Simulation summary

- SrAg2As2 (P4/nmm): DFT-r2SCAN states at the Fermi level 0.34 per eV per atom